Calculated properties

Compound & Space group & System & Theory & Remark & Result \\
\hline
S-substitutional Au in freestanding ML 2H-WS$_2$ & - & - & rev-vdW-DF2 & not checked against measurements & formation energy when neutral (from fcc Au and α-S) 3.69 eV \\
tungsten & #229 & free-standing 1.83 nm thick (111) film, thickness 20 ML, temperature 300 K, current direction [10-1] & PBEsol on rescaled r²SCAN geometries & not checked against measurements & ballistic conductance per unit width for a Fermi level shift of -0.2 eV 11.5 G₀/nm; ballistic conductance per unit width for a Fermi level shift of -0.1 eV 10.7 G₀/nm; ballistic conductance per unit width for a Fermi level shift of +0.1 eV 8.55 G₀/nm; ballistic conductance per unit width for a Fermi level shift of +0.2 eV 8.16 G₀/nm \\
monoclinic hafnium oxide & - & Hf-site Sr (Sr$_\text{Hf}$), spin-polarized, total moment 2 μB at charge state +2 and 1 μB at charge state +1, not the lowest-energy structure but a metastable one at charge state +1 & HISS & the host also self-traps holes; such values missed their lab check & vertical excitation energy from the VBM to the defect level, initial charge state +2 2.44 eV \\
a-InGaZnO$_4$ (cooling rate 270 K/ps) & - & O atom (neighbours Ga at 1.83 Å (which has 5 O), Zn at 1.90 Å (4 O), Zn at 1.94 Å (4 O); 3.6 Å from the defect) at an O vacancy holding one H (charge +1; as H on metal; the missing O was bonded to 2 In and 2 Ga; nearest metals Ga at 1.9 Å, In at 2.2 Å, Ga at 2.6 Å, In at 2.8 Å and In at 3.5 Å) & LAK ΔSCF on r²SCAN geometries & not checked against measurements; a learned potential made the glass; without the cell's charged background, about 0.2 eV higher per unit of positive charge & E$_B$(O 1s) − ⟨E$_B$(O 1s, defect-free film)⟩ -0.74 eV \\
beta-gallium oxide & - & Ga-site Cu (Cu$_\text{Ga}$), charge +1, spin 3/2, on the Ga site with 6 O at a mean 2.00 Å, about Cs symmetry, nucleus: Ga with 4 O at 1.82 to 1.89 Å, 3.4 Å from the atom with the most spin, mean of 2 alike & DD-PBE0 on HSE06 geometries & - & C$_Q$(⁶⁹Ga) 25.4 MHz; ∫(ρ↑ − ρ↓) dV over the atom's Voronoi cell -0.002 electrons \\
electron-induced ion-pair dissociation of gaseous YCl$_3$(CO) into CO⁺ and YCl$_3$⁻ & - & - & B2GP-PLYP-D3(BJ)//ωB97X-D3(BJ) & not checked against measurements & thermochemical reaction threshold ΔE(0 K) 13.17 eV \\
Ru(EtCp)2 adsorbed on β-Si3N4(0001) with 6.0 NH2 and 6.0 NH per nm² & - & non-dissociative adsorption, θ = 0.67 nm⁻² & r²SCAN+rVV10 & - & net charge of the adsorbed species by Bader partitioning -0.01 e; shift in the local vacuum level above the surface upon adsorption 0.05 eV \\
pristine Ru(0001) & - & reaction HfCp(OMe)3 → C8H13HfO3* + H* (by C-H scission; HfCp(OMe)3 = (cyclopentadienyl)trimethoxohafnium) at a full inhibitor layer of butanethiol (bound by BuSH → C4H9S* + ½ H2; 5.7 per nm²), less one molecule per cell,, lateral cell area: 1.57 nm² & r²SCAN+rVV10 & not checked against measurements; an unconfirmed saddle & E$_{TS}$ relative to the separated reactants 0.65 eV; activation energy from the adsorbed state 1.39 eV; shift of the transition-state energy by the inhibitor, inhibited less uninhibited surface, each at its best site 3.13 eV \\
a-In–Ga–Zn–O with cation ratio In:Ga:Zn = 3:1:1 & - & Ga atom (with a share of the trapped electrons; neighbours O at 1.87, 1.94 and 2.11 Å; nearest metal Zn at 2.33 Å; 1.09 Å from the defect) at an O vacancy holding one H (charge -1; as H on metal; the missing O was bonded to 2 In and 1 Zn; nearest metals Ga at 1.1 Å, Zn at 1.8 Å, Zn at 2.0 Å, In at 3.3 Å and Zn at 3.4 Å) & HSE06 ΔSCF on r²SCAN geometries & not checked against measurements; a learned potential made the glass; it may ionize in a larger cell; metals trap two of the electrons, and in HSE06 such forms are almost never as stable as charge +1; without the cell's charged background, about 0.2 eV higher per unit of positive charge & E$_B$(Ga 2p) − ⟨E$_B$(Ga 2p, defect-free film)⟩ -0.35 eV \\
P21/c Hf$_{0.5}$Zr$_{0.5}$O$_2$ with 9.38% of the cations replaced by Ce & - & stress-free, Zr$_{15}$Hf$_{14}$Ce$_3$O$_{64}$ SQS supercell, one configuration & HSE06 on r²SCAN+rVV10 geometries & not checked against measurements & ΔE vs. Pca2_1 -46.7 meV per formula unit \\
gaseous Ti(O)H2 & - & name: dihydridooxotitanium & binary-encounter-Bethe (BEB) theory on Hartree-Fock orbitals with an ωB97M-V threshold & not checked against measurements; Hartree-Fock's electronic state may differ from DFT's & total electron-impact ionization cross section Q$_{ion}$(100 eV) 5.78 Å²; total electron-impact ionization cross section Q$_{ion}$(200 eV) 4.73 Å²; total electron-impact ionization cross section Q$_{ion}$(500 eV) 2.87 Å²; total electron-impact ionization cross section Q$_{ion}$(1000 eV) 1.77 Å² \\
the gas-phase reaction Al(CH3)ClI → AlClI + CH3 & - & - & r²SCAN+rVV10//PBE0-D3(BJ) & not checked against measurements & enthalpy of reaction at 298 K 314.3 kJ/mol \\
the gas-phase dissociative electron attachment e⁻ + AsH2(NHMe) → AsH2 + NHMe⁻ & - & - & CCSD(T)//ωB97X-D3(BJ) & not checked against measurements & thermochemical reaction threshold ΔE(0 K) 2.08 eV \\
an O vacancy with added N near the interface of amorphous Al2O3 on amorphous InGa3Zn2O8 & - & 0.8 Å into the amorphous InGa3Zn2O8 from interface 2 & HSE06 & one site in one model; a lower structure may be missing; a lower electronic state wasn't relaxed; includes a wider rearrangement of the stack; not checked against measurements & ΔE of the passivation reaction with N$_2$ molecules as reference, E$_F$ = midgap of a-InGa$_3$Zn$_2$O$_8$ (ΔE < 0 exothermic) 3.47 eV; passivation energy relative to NH$_3$ less 3/2 H$_2$, E$_F$ at midgap of amorphous InGa$_3$Zn$_2$O$_8$ (negative if exothermic) 4.59 eV \\
gaseous WO(OMe)⁺ & - & triplet, cation of: methoxooxotungsten & ωB97X-D3(BJ) & a ground state's spin is unsure & zero-point energy E$_{ZP}$ 1.229 eV; lowest harmonic frequency 90 cm-1; highest ν$_{harm}$ 3208 cm-1 \\
TMS-functionalized α-cristobalite SiO$_2$(101) with 2.4 O-TMS and 2.4 OH per nm² & - & C atom (in a molecule with no bond to the surface; bonded to 3 H and O) of intact adsorbed MeOH, surface coverage 0.61 nm⁻² & HSE06 ΔSCF on r²SCAN+rVV10 geometries & not checked against measurements; one of several forms of this termination & BE(C 1s) − BE(1s of C bonded to 3 H and O in gaseous MeOH) -1.26 eV \\
gas-phase reaction Rh(dmap)3 + NH3 → Rh(NH2)(dmap)2 + Hdmap & - & dmap: 1-dimethylamino-2-propoxo & ωB97M(2)//PBE0-D3(BJ) & not checked against measurements & enthalpy of reaction at 298 K 78.0 kJ/mol \\
Al substituting for Ga, with F added, near the a-Al$_2$O$_3$/a-InGaZnO$_4$ interface & - & 0.4 Å into the a-InGaZnO$_4$ from interface 1 & HISS & one site in one model; includes a wider rearrangement of the stack; not checked against measurements & E$_b$(F) at constant q = 0 (vs. free F atom, E$_b$ > 0 means bound) 1.77 eV; binding energy E$_b$ referenced to an isolated F atom, positive for a bound state, for the Fermi level at the valence band maximum of amorphous InGaZnO$_4$ 7.28 eV; binding energy E$_b$ referenced to an isolated F atom, positive for a bound state, for the Fermi level at the middle of the amorphous InGaZnO$_4$ band gap 3.73 eV; binding energy E$_b$ referenced to an isolated F atom, positive for a bound state, for the Fermi level at the conduction band minimum of amorphous InGaZnO$_4$ 4.19 eV \\
H$_2$ on Rh(211) & - & - & rev-vdW-DF2 & this method missed its lab check on binding energies & G$_{ads}$ (harmonic), 10 Pa, 200 °C 0.33 eV; G$_{ads}$ (harmonic), 10 Pa, 300 °C 0.52 eV; G$_{ads}$ (harmonic), 10 Pa, 400 °C 0.71 eV \\
gas-phase reaction NbF3 → NbF2 + F & - & - & optB88-vdW//PBE0-D3(BJ) & not checked against measurements; a ground state's spin is unsure & enthalpy of reaction at 298 K 580.4 kJ/mol \\
gaseous GaH(AsH3)⁺ & - & doublet, cation of: (arsine)hydridogallium & ωB97X-D3(BJ) & - & Ga partial atomic charge (Hirshfeld) 0.54 e; charge from Hirshfeld population analysis on the lone H bound to the central Ga -0.04 e; Hirshfeld charge on the arsine ligand 0.50 e; Hirshfeld spin density on Ga 0.71; spin population (Hirshfeld) of the terminal hydrogen attached to the central gallium 0.15; Hirshfeld spin population on the arsine ligand 0.14 \\
solid Ti(C5H12N3)2(C5H5)Cl (C5H12N3 has SMILES CN(C)C(=[N-])N(C)C) & - & 4 formula units per primitive cell of the P21/c molecular crystal & rev-vdW-DF2 & this method missed its lab check on differences between like compounds; this functional's sublimation energies depend on the pseudopotentials & electronic energy change on sublimation (no vibrational terms) 168.2 kJ/mol; ΔH$_{sub}$(298 K) estimated as ΔE$_{static}$ − 2RT 163.2 kJ/mol; static sublimation energy without molecular relaxation 185.1 kJ/mol; molecular relaxation energy (gas-phase minimum minus isolated molecule at its crystal geometry) -16.9 kJ/mol \\
gas-phase insertion pathway from SiH(CH$_3$)$_3$ + SiHCl to CH$_3$Si(CH$_3$)$_2$SiH$_2$Cl & - & - & transition-state theory with Eckart tunneling on ωB97M-V//ωB97X-D3(BJ) & this method missed its lab check on rates; overstated, as the saddle lies below the reactants; may be far slower at low pressure & log10(k$_∞$/cm³ molecule⁻¹ s⁻¹) at 100 °C -13.4; log10(k$_∞$/cm³ molecule⁻¹ s⁻¹) at 200 °C -13.6; log10(k$_∞$/cm³ molecule⁻¹ s⁻¹) at 300 °C -13.7; log10(k$_∞$/cm³ molecule⁻¹ s⁻¹) at 400 °C -13.7 \\
exchange reaction Ti(CH$_3$)Cl$_3$(g) + BH$_3$(g) → TiHCl$_3$(g) + BH$_2$CH$_3$(g) & - & - & PBE0-D3(BJ)//ωB97X-D3(BJ) & not checked against measurements; the saddle lies below the separated products; part of the path wasn't followed, so the barrier may be higher & ΔH‡ (298 K, singlet, vs. separated reactants) -0.4 kJ/mol \\
HF-induced splitting of Si(OH)$_3$-OSi(OH)F$_2$ (SiO$_2$ model cluster) at its Si–O bond with H$_3$O⁺ as co-reactant under aqueous conditions & - & explicit solvation by 3 extra waters, 1 molar etchant in preassociated form, associative channel, distinct from the lowest channel identified & r²SCAN-D4/SMD//B3LYP-D4 & this method missed its lab check & Gibbs free energy barrier at 25 °C (largest rise from the reactants or any preceding minimum) 56.0 kJ/mol \\
fluorinated silicate glass (SiOF) containing 7 at.% F (Si$_{36}$F$_8$O$_{68}$ cell) & - & reaction Si-O + NH3 → Si-NH2 + H-O of one molecule with one Si-O bond, for one representative 1.62 Å Si–O bond, attacked Si coordinated by 4 O, leaving O by 2 Si, Si–O–Si angle 150° & r²SCAN+rVV10 & this method missed its lab check on reaction energies; the glass is a bond-switching model & energy of reaction from the separated gas molecule and glass, negative when energetically favored 0.73 eV \\
gas-phase reaction CoCp(CO) + Si(NH2)(OSiH3)3 → CoH(NHSi(OSiH3)3)Cp(CO) & - & second reactant: a molecular model of an amino group on oxide; surface modeled: silicon oxynitride & PBE0-D3(BJ)//ωB97X-D3(BJ) & not checked against measurements & ΔH$_{rxn}$ at 298 K 43.1 kJ/mol \\
SiO$_2$ on Si$_{0.5}$Ge$_{0.5}$(001) coherently strained to Si & - & Si dangling bond (backed by two Si and one Ge, a model of the Pb1 centre) near the interface, Si$_{0.5}$Ge$_{0.5}$ side of interface 1, d = 1.0 Å & HSE06 & one site in one model; shallow levels aren't counted & most stable defect charge state with the Fermi energy at the valence-band maximum of Si$_{0.5}$Ge$_{0.5}$ 0.00 e; equilibrium charge state with E$_F$ at the conduction band edge of Si$_{0.5}$Ge$_{0.5}$ -1 e \\
t-phase HfO$_2$ (P42/nmc) with 6.25% Y (cation-site basis) and 1.56% compensating O vacancies (O-site basis) & - & Hf$_{30}$Y$_2$O$_{63}$ SQS supercell, one configuration, matched to the polar phase's (111) plane at -1% biaxial strain, own lowest-energy orientation & r²SCAN+rVV10 & the tetragonal cell is distorted, and is tetragonal only on average & crystal density 10.260 g/cm3; ω$_{eff}$ of the polar phonons 248 cm-1 \\
gas-phase dissociative ionization e⁻ + BH(OMe) → BH⁺ + OCH3 + 2 e⁻ & - & - & r²SCAN-D4//ωB97X-D3(BJ) & not checked against measurements & thermochemical reaction threshold ΔE(0 K) 14.74 eV \\
gas-phase dissociative electron attachment e⁻ + SiMe3(NCO) → SiMe2(NCO) + CH3⁻ & - & - & ωB97M-V//ωB97X-D3(BJ) & not checked against measurements & thermochemical reaction threshold ΔE(0 K) 4.00 eV \\
[W(OH)₃(H₂O)₃]⁺ cation in water & - & distorted octahedral, triplet & B3LYP-D4/C-PCM with no outer waters & - & shortest W–OH bond length 1.929 Å; W–OH bond length (max) 1.970 Å; shortest W–OH2 bond length 2.156 Å; longest W–OH2 bond length 2.277 Å \\